Simulation summary

alpha-Al2O3 (space group R-3c), C on O's site next to Ga on Al's site, charge +1, spin 1/2, about C1 symmetry, nucleus: Al with 5 O at 1.87 to 2.01 Å and 1 C at 1.94 Å, 1.94 Å from the atom with the most spin; r2SCAN on HSE06 geometries (remark: this charge is never the stable one); ²⁷Al quadrupolar coupling constant: -12.3 MHz; net spin within the atom's Voronoi cell: -0.002 electrons